{"compound": "C₅H₉N₉", "space_group": "P2₁/m", "method": "r2SCAN+rVV10", "b-axis electron effective mass [m_0]": 2.4, "electron effective mass m_e* at 9° to [101̄] [m_0]": 3.4, "effective mass of electrons at an angle of 23° to the normal of the (100) plane [m_0]": 5.0}
{"compound": "BaSr₂MoN₄", "space_group": "Pmn2₁", "method": "DFT (r2SCAN)", "b-axis electron effective mass [m_0]": 1.2, "a-axis electron effective mass [m_0]": 1.2, "electron effective mass along the c axis [m_0]": 1.3}
{"compound": "C8H16BrCoN4O5", "space_group": "P21/m", "method": "r2SCAN+rVV10", "b-axis electron effective mass [m_0]": 5.4}
{"compound": "C₅H₇N₃O₂", "space_group": "P1̄", "method": "r2SCAN+rVV10", "electron effective mass m_e* at 10° to [11̄1] [m_0]": 1.6, "electron effective mass m_e* at 26° to [101̄] [m_0]": 5.6, "m_e* at 10° from b [m_0]": 7.2}
{"compound": "CdAl4Sb4S", "space_group": "R3m", "method": "r2SCAN+rVV10", "ab-plane effective electron mass [m_0]": 0.25, "electron effective mass along the c axis [m_0]": 0.16}
{"compound": "MgBrCl", "space_group": "C2/m", "method": "r2SCAN+rVV10", "electron effective mass along the c axis [m_0]": 0.32, "b-axis electron effective mass [m_0]": 0.32, "effective mass of electrons normal to the (100) plane [m_0]": 0.39}
{"compound": "C₁₄H₁₆NiO₂P₂Se₄", "space_group": "P1̄", "method": "r2SCAN+rVV10", "a-axis electron effective mass [m_0]": 1.2, "electron effective mass m_e* at 15° to [011̄] [m_0]": 25}
{"compound": "FrVMo2O8", "space_group": "P-3m1", "method": "r2SCAN+U", "ab-plane effective electron mass [m_0]": 9.9}
{"compound": "LiFe(HPO₃)₂", "space_group": "I4̄2d", "method": "r2SCAN+U", "electron effective mass along the c axis [m_0]": 16}
{"compound": "La₃Mo₄O₁₆F", "space_group": "P1̄", "method": "DFT (r2SCAN)", "electron effective mass m_e* at 20° to [110] [m_0]": 4.3, "electron effective mass m_e* at 19° to [11̄0] [m_0]": 12}
{"compound": "CsRbZn₂As₂", "space_group": "P3̄m1", "method": "r2SCAN+rVV10", "ab-plane effective electron mass [m_0]": 0.10, "electron effective mass along the c axis [m_0]": 0.34}
{"compound": "CsTmSnCl6", "space_group": "P312", "method": "r2SCAN+rVV10", "ab-plane effective electron mass [m_0]": 2.4, "electron effective mass along the c axis [m_0]": 3.4}
{"compound": "LuY₃O₆", "space_group": "C2", "method": "DFT (r2SCAN)", "electron effective mass along the c axis [m_0]": 0.54, "b-axis electron effective mass [m_0]": 0.54, "effective mass of electrons normal to the (100) plane [m_0]": 0.55}
{"compound": "NaTcBr₅", "space_group": "C2/c", "method": "r2SCAN+rVV10", "electron effective mass along the c axis [m_0]": 0.52, "effective mass of electrons normal to the (100) plane [m_0]": 23}
{"compound": "Sr₃ScP₃", "space_group": "P2₁/c", "method": "r2SCAN+rVV10", "b-axis electron effective mass [m_0]": 1.4, "electron m* at 8° relative to the c axis [m_0]": 1.8, "effective mass of electrons at an angle of 8° to the normal of the (100) plane [m_0]": 3.4}
{"compound": "CuScSeS", "space_group": "C2/m", "method": "DFT (r2SCAN)", "electron m* at 10° relative to the c axis [m_0]": 0.63, "b-axis electron effective mass [m_0]": 1.1, "effective mass of electrons at an angle of 10° to the normal of the (100) plane [m_0]": 2.9}